Task: estimate the r2SCAN result for AgN2Nb in R-3m, rhombohedral.
Answer: calculated band gap Eg 1.1 eV

Task: estimate the HSE06 fit to orders result for CrSi2O5 in C2/m (transition: Néel).
Answer: mean-field Néel temperature T_N from HSE06 energy mapping 660 K, HSE06 Weiss constant from a fit to ordered spin states -739 K, spin-wave bandwidth (HSE06, total-energy mapping) 84 meV and HSE06 magnon velocity vm by the energy-mapping method 32.9 km s⁻¹

Q: What does r2SCAN+rVV10 give for H2Ni2O in Cmm2, orthorhombic (remark: the magnetic order is undecided)?
A: The total magnetic moment per atom is 0.3 μB per atom.

Q: What does r2SCAN give for La2O5Pt in C2/m, monoclinic?
A: The mass density is 7.43 g/cm3, the decomposition energy ΔEd (compound minus competing phases) is -7 meV atom⁻¹ and the cohesive energy (E_coh) is 6.10 eV per atom.

Task: estimate the r2SCAN result for Ca4MgCdNiS7 in R3m.
Answer: mass density 3.35 g/cm3, decomposition energy ΔEd (compound minus competing phases) 84 meV atom⁻¹ and cohesive energy (E_coh) 4.35 eV per atom

Q: What does r2SCAN give for AlB3C3 in Pnma?
A: The mass density is 2.31 g/cm3, the decomposition energy ΔEd (compound minus competing phases) is 112 meV atom⁻¹ and the cohesive energy (E_coh) is 6.45 eV per atom.

Q: What does HSE06 give for I2Sr in Fm-3m, cubic?
A: The calculated lowest direct bandgap is 4.06 eV and the calculated band gap with SOC is 4.02 eV.

Task: estimate the r2SCAN+rVV10 result for Zn2AuSbO6 in P-1.
Answer: calculated band gap Eg 2.1 eV

Q: What does r2SCAN+rVV10 give for ordered Mg0.5Zn0.5Sb in P4_2/mmc, tetragonal?
A: The mass density is 4.31 g/cm3, the decomposition energy ΔEd (compound minus competing phases) is 201 meV atom⁻¹, the cohesive energy (E_coh) is 2.31 eV per atom and the density of states at the Fermi energy is 0.10 per eV per atom.

Q: What does r2SCAN give for B2Fe3 in P4/mbm, tetragonal?
A: The bulk modulus is 234 GPa.

Q: What does r2SCAN+rVV10 give for Pb2TiO6 in C2/c?
A: The mass density is 8.03 g/cm3, the decomposition energy ΔEd (compound minus competing phases) is 54 meV atom⁻¹ and the cohesive energy (E_coh) is 4.89 eV per atom.

Q: What does r2SCAN give for Al3NbO6 in C2/m, monoclinic (spin polarisation off)?
A: The calculated lowest direct bandgap is 0.83 eV.

Q: What does r2SCAN give for Ga2O6Ru in P4_2/mnm, tetragonal?
A: The formation energy from the elements is -1.5 eV per atom.

Task: estimate the r2SCAN result for Fe2Ge3Pd3 in P6_3/mcm, hexagonal.
Answer: formation energy from the elements -0.3 eV per atom

Task: estimate the an optimally tuned hybrid (PBE-based) result for AgBaCuSe4Si in I-4, tetragonal.
Answer: tuned amount of Fock exchange in the short range 33.3 % and spread of the Wannier function used for tuning 2.56 Å²

Q: What does r2SCAN give for a (331)-oriented surface of half-Heusler GeInLi?
A: The surface energy is 0.7 J/m^2.